DFT results

Y4InN5 [C2/m]
functional: DFT-r2SCAN
bulk modulus K: 169 GPa

Co4 Fe3 Zn1 [No. 127]
functional: DFT-r2SCAN
bulk modulus K: 196 GPa